We ran r2SCAN+rVV10 on a wurtzite Zn₀.₆₇Mg₀.₃₃O(0001) capacitor with Zr(0001) electrodes under short-circuit boundary conditions (8 cation planes thick, ordered alloy with zigzag chains of the rarer cation, hcp Zr strained to fit the film, single domain, at the interface that the polarization points toward) (remark: not checked against measurements; an interface reacted; the film reconstructed here) and found that its d(outermost film cations–first electrode plane) is 2.33 Å, its buckling Δz of the first electrode plane is 0.44 Å, its areal charge density σ of the nearer electrode half from Bader analysis is 18.29 e/nm², its average net charge on the film's outermost oxygen atoms from Bader analysis is -1.49 e and its largest outward offset of the film's O from its terminal cation layer is 3.75 Å.

When a wurtzite Al₀.₆₇Sc₀.₃₃N(0001) film sandwiched between two Pt(111) electrodes under short-circuit boundary conditions (8 cation planes thick, ordered alloy with zigzag chains of the rarer cation, fcc Pt strained to fit the film, single domain, with In in place of all the outermost cations at its top interface, polarized toward the top interface, at the interface that the polarization points toward) is calculated with r2SCAN+rVV10 (remark: not checked against measurements), the d(outermost film cations–first electrode plane) is 2.47 Å, the buckling Δz of the first electrode plane is 0.06 Å, the areal charge density σ of the nearer electrode half from Bader analysis is -3.47 e/nm², the average net charge on the film's outermost nitrogen atoms from Bader analysis is -1.60 e and the largest outward offset of the film's N from its terminal cation layer is -0.86 Å.

When (001)-oriented polar orthorhombic Hf₀.₅Zr₀.₅O₂ (space group Pca2_1) between short-circuited tantalum-terminated TaN(111) electrodes (8 cation planes thick, ordered alloy, rock-salt TaN strained to fit the film, abrupt single-domain model, polarization counted from cubic fluorite, with 1/2 F added for each outermost cation at its top interface, polarized away from the top interface, at the interface that the polarization points toward) is calculated with r2SCAN+rVV10 (remark: not checked against measurements; an electrode reconstructed), the d(outermost film cations–first electrode plane) is 2.56 Å, the buckling Δz of the first electrode plane is 0.40 Å, the areal charge density σ of the nearer electrode half from Bader analysis is 1.47 e/nm², the average net charge on the film's outermost oxygen atoms from Bader analysis is -1.32 e and the largest outward offset of the film's O from its terminal cation layer is 1.04 Å.

When an MFM capacitor at V = 0 (film: Pca21 Hf₀.₅Zr₀.₅O₂ (001), both electrodes: Mo (110)) (8 cation planes thick, ordered alloy, bcc Mo strained to fit the film, abrupt single-domain model, polarization counted from cubic fluorite, with Sc in place of all the outermost cations and 1/2 O removed for each outermost cation at its top interface, polarized toward the top interface, at the interface that the polarization points away from) is calculated with r2SCAN+rVV10 (remark: not checked against measurements; the film became distorted at an interface), the d(outermost film cations–first electrode plane) is 2.76 Å, the buckling Δz of the first electrode plane is 0.28 Å, the areal charge density σ of the nearer electrode half from Bader analysis is 2.93 e/nm², the average net charge on the film's outermost oxygen atoms from Bader analysis is -1.25 e and the largest outward offset of the film's O from its terminal cation layer is 1.46 Å.